First-principles data

With r²SCAN, we obtain for wurtzite BeS (P63mc) (+1% biaxial strain in the (0001) plane) a volume of 14.7 Å³/atom. With M06-2X, we obtain for AuScO2 (R-3m) a calculated band gap of 6.18 eV. With DFT-LDA, we obtain for Cr2Se3S (Cm) a largest spin moment on one atom of 0.000 μB. Calculations on Al3As4In3Sb2 (#156) with SG4 yield a volume of 27.5 Å³/atom. Calculations on intermetallic TiPt2Al (#225) with PET-OMAD-S (machine-learned potential) yield a volume of 14.9 Å³/atom. Calculations on AlCu2GaOSe3 (#1) (at the lattice parameters of Cu2InAlOSe3) with GW (G0W0 from HSE06) yield a calculated band gap of 1.67 eV. With AM05, we obtain for alpha-GeTe (#160) (strained +3.6% in shear between [11-20] and [1-100]) (remark: doubtful: the gap is so narrow that the bands may be crossed or inverted) a calculated smallest direct gap of 0.496 eV. Calculations on Al2As3In3N2 (#160) with GGA-PBEsol yield a volume of 20.3 Å³/atom. Calculations on intermetallic Ti4NiAg (#65) (at the lattice parameters of Ti4PdAg) with r²SCAN yield a lowest optical phonon at the zone centre (negative if imaginary) of -104.0 cm⁻¹. With GGA-PBEsol, we obtain for the rubidium palladium hydride Rb2PdH6 (#225) (at 3 GPa) a lowest optical phonon at the zone centre (negative if imaginary) of 91.62 cm⁻¹, a mean electronic relative permittivity of 3.098, a long-wavelength refractive index (mean over directions) of 1.760 and a birefringence (extraordinary less ordinary index) of 0.000. Calculations on MgZn3Se2STe (Cm) with HSE (remark: without LO-TO splitting) yield a highest zone-center phonon frequency of 326 cm-1. With GGA-PBEsol, we obtain for AsAuGe (#160) a bulk modulus of 63 GPa.